{"compound": "the gas-phase dissociative ionization e⁻ + NbCl4(NHMe) → NbCl4 + NHMe⁺ (rearranged) + 2 e⁻", "method": "B2GP-PLYP-D3(BJ)//ωB97X-D3(BJ)", "remark": "not checked against measurements", "thermochemical threshold energy at 0 K [eV]": 8.76}
{"compound": "the gas-phase dissociative ionization e⁻ + TeH(CF3) → Te(CF3)⁺ + H + 2 e⁻", "method": "CCSD(T)//ωB97X-D3(BJ)", "remark": "not checked against measurements", "thermochemical threshold energy at 0 K [eV]": 11.96}
{"compound": "gas-phase dissociative ionization e⁻ + GeMeI → GeI + CH3⁺ + 2 e⁻", "method": "B2GP-PLYP-D3(BJ)//ωB97X-D3(BJ)", "remark": "not checked against measurements", "thermochemical threshold energy at 0 K [eV]": 12.35}
{"compound": "gas-phase dissociative electron attachment e⁻ + V(NMe2)3 → V(NMe2)2 + NMe2⁻", "method": "ωB97M-V//ωB97X-D3(BJ)", "remark": "not checked against measurements", "thermochemical threshold energy at 0 K [eV]": 2.57}
{"compound": "gas-phase dissociative ionization e⁻ + Ta(O)Me2 → TaMe2 + O⁺ + 2 e⁻", "method": "r2SCAN-D4//ωB97X-D3(BJ)", "remark": "not checked against measurements", "thermochemical threshold energy at 0 K [eV]": 22.11}
{"compound": "gas-phase dissociative ionization e⁻ + InH(NMe2)2 → InH(NMe2) + NMe2⁺ + 2 e⁻", "method": "PBE0-D3(BJ)//ωB97X-D3(BJ)", "remark": "not checked against measurements; a ground state's spin is unsure; the ion is taken intact, though it has a lower isomer", "thermochemical threshold energy at 0 K [eV]": 11.02}
{"compound": "the gas-phase dissociative ionization e⁻ + Ti(CH2SiMe3)Cl3 → TiCl3⁺ + CH2SiMe3 + 2 e⁻", "method": "ωB97M-V//ωB97X-D3(BJ)", "remark": "not checked against measurements", "thermochemical threshold energy at 0 K [eV]": 11.44}
{"compound": "gas-phase dissociative electron attachment e⁻ + SiCl(OMe) → SiCl + OCH3⁻", "method": "PBE0-D3(BJ)//ωB97X-D3(BJ)", "remark": "not checked against measurements", "thermochemical threshold energy at 0 K [eV]": 3.18}
{"compound": "gas-phase dissociative electron attachment e⁻ + B(iPr)Cl2 → BCl2 + iPr⁻", "method": "r2SCAN-D4//ωB97X-D3(BJ)", "remark": "not checked against measurements", "thermochemical threshold energy at 0 K [eV]": 4.22}
{"compound": "dissociative ionization of gaseous CHF2CF2CH2F to CHF2CF2⁺ + CH2F + 2e⁻ by electron impact", "system": "parent molecule: 1,1,2,2,3-pentafluoropropane", "method": "PBE0-D3(BJ)//ωB97X-D3(BJ)", "thermochemical threshold energy at 0 K [eV]": 12.77}
{"compound": "electron-induced heterolytic dissociation RhCl(PF3)2 → RhCl(PF3)⁻ + PF3⁺ in the gas phase", "method": "B2GP-PLYP-D3(BJ)//ωB97X-D3(BJ)", "remark": "not checked against measurements", "thermochemical threshold energy at 0 K [eV]": 10.26}
{"compound": "the gas-phase ion-pair formation e⁻ + AgCl(CNMe) → AgCl⁻ + CNMe⁺ + e⁻", "system": "CNMe: methyl isocyanide", "method": "r2SCAN-D4//ωB97X-D3(BJ)", "remark": "not checked against measurements", "thermochemical threshold energy at 0 K [eV]": 11.27}
{"compound": "the gas-phase dissociative electron attachment e⁻ + Si(CH2SiMe3)Cl3 → Si(CH2SiMe3)Cl2 + Cl⁻", "method": "B2GP-PLYP-D3(BJ)//ωB97X-D3(BJ)", "remark": "not checked against measurements", "thermochemical threshold energy at 0 K [eV]": 1.20}
{"compound": "Br⁺ fragment ion production via e⁻ + SiH2BrI → SiH2I + Br⁺ + 2e⁻ in the gas phase", "method": "CCSD(T)//ωB97X-D3(BJ)", "remark": "not checked against measurements", "thermochemical threshold energy at 0 K [eV]": 15.50}
{"compound": "dissociative electron ionisation of an isolated S(O)H2 molecule into H2S⁺, atomic oxygen and 2 outgoing electrons", "method": "PBE0-D3(BJ)//ωB97X-D3(BJ)", "remark": "not checked against measurements", "thermochemical threshold energy at 0 K [eV]": 13.10}
{"compound": "gas-phase dissociative electron attachment e⁻ + SnCp(OH) → Sn(OH)⁻ + Cp", "method": "ωB97M-V//ωB97X-D3(BJ)", "remark": "not checked against measurements", "thermochemical threshold energy at 0 K [eV]": 1.85}
{"compound": "Cu(OH)⁻ formation through loss of neutral OH in DEA to gaseous Cu(OH)2", "method": "B2GP-PLYP-D3(BJ)//ωB97X-D3(BJ)", "remark": "not checked against measurements; the double hybrid and the other functionals disagree", "thermochemical threshold energy at 0 K [eV]": 1.35}
{"compound": "the gas-phase ion-pair formation e⁻ + Ge(OH)(dmap) → Ge(OH)⁻ + dmap⁺ (rearranged) + e⁻", "system": "dmap: 1-dimethylamino-2-propoxo", "method": "r2SCAN-D4//ωB97X-D3(BJ)", "remark": "not checked against measurements", "thermochemical threshold energy at 0 K [eV]": 8.54}
{"compound": "the gas-phase dissociative ionization e⁻ + GaCl2(dmae) → GaCl(dmae)⁺ + Cl + 2 e⁻", "system": "dmae: 2-dimethylaminoethoxo", "method": "PBE0-D3(BJ)//ωB97X-D3(BJ)", "remark": "not checked against measurements", "thermochemical threshold energy at 0 K [eV]": 10.58}
{"compound": "gas-phase DI process GeH2(SiH3) + e⁻ → SiH3 + [GeH2]⁺ (loosely bound adduct of its fragments) + 2 e⁻", "method": "ωB97M-V//ωB97X-D3(BJ)", "remark": "not checked against measurements", "thermochemical threshold energy at 0 K [eV]": 10.76}
{"compound": "EI fragmentation of gaseous Al(OH2) to Al⁺ (Al(OH2) + e⁻ → Al⁺ + H2O + 2e⁻)", "method": "r2SCAN-D4//ωB97X-D3(BJ)", "remark": "not checked against measurements; a structure keeps a stray imaginary mode; the neutral has a lower form", "thermochemical threshold energy at 0 K [eV]": 6.52}
{"compound": "dissociative electron attachment to gas-phase SnF2(OH)2 yielding F⁻ and SnF(OH)2", "method": "B2GP-PLYP-D3(BJ)//ωB97X-D3(BJ)", "remark": "not checked against measurements", "thermochemical threshold energy at 0 K [eV]": 1.32}
{"compound": "the gas-phase dissociative electron attachment e⁻ + NClBr2 → NClBr⁻ (as loosely held pieces) + Br", "method": "CCSD(T)//ωB97X-D3(BJ)", "remark": "not checked against measurements", "thermochemical threshold energy at 0 K [eV]": -1.16}
{"compound": "ionizing electron–RhF(NH2) collision producing RhF + NH2⁺ + 2e in the gas phase", "method": "r2SCAN-D4//ωB97X-D3(BJ)", "remark": "not checked against measurements; a ground state's spin is unsure; an electronic state is unsure", "thermochemical threshold energy at 0 K [eV]": 14.04}